{"formula": "alpha-quartz silica", "sg": "P3221, trigonal", "case": "boron–carbon defect pair (BSi–CO), charge +1, C1 symmetry, local vibrational mode: the highest of 4, mainly a stretch of O-C", "xc": "HSE06 at r2SCAN's lattice", "remark": "its lab check passed, but had no case like this", "wave number within the harmonic approximation [cm-1]": 1563}